[r2SCAN+U+rVV10] CsYCoBr6 (space group C2, #5): absolute difference between majority- and minority-spin VBM energies = 0.12 eV, energy separation between the spin-up and spin-down conduction band minima = 1.35 eV
[r2SCAN+U] Ce3CmZr4O14 (space group R-3m): absolute difference between majority- and minority-spin VBM energies = 2.65 eV, energy separation between the spin-up and spin-down conduction band minima = 0.09 eV
[DFT-r2SCAN] Eu2BiVO6 (space group Cmc21, #36): absolute difference between majority- and minority-spin VBM energies = 3.10 eV, energy separation between the spin-up and spin-down conduction band minima = 0.42 eV
[r2SCAN+U] Tl2CdUBr8 (space group P2/m, #10): absolute difference between majority- and minority-spin VBM energies = 0.13 eV, energy separation between the spin-up and spin-down conduction band minima = 1.01 eV
[r2SCAN+rVV10] Cs2NaGdCl6 (space group Fm-3m, #225): absolute difference between majority- and minority-spin VBM energies = 0.00 eV, energy separation between the spin-up and spin-down conduction band minima = 0.98 eV
[r2SCAN+U] CoV5O12 (space group P1, #1): absolute difference between majority- and minority-spin VBM energies = 1.99 eV, energy separation between the spin-up and spin-down conduction band minima = 0.29 eV
[r2SCAN+U] Ba4CrSn3O12 (space group Im-3m): absolute difference between majority- and minority-spin VBM energies = 0.37 eV, energy separation between the spin-up and spin-down conduction band minima = 1.72 eV
[DFT-r2SCAN] EuHfF7 (space group P21, #4): absolute difference between majority- and minority-spin VBM energies = 1.14 eV, energy separation between the spin-up and spin-down conduction band minima = 3.74 eV